crystal  symmetry  case  functional  surface energy per unit area [J/m2]
Ag3Sb(100)  Pmmn, orthorhombic  Ag3Sb-terminated, with Ag3Sb beneath  DFT-r2SCAN  0.55
Sr3(BO3)P(0001)  P6_3/mmc, hexagonal  terminated by half a layer of P, with Sr beneath  DFT-r2SCAN  1.17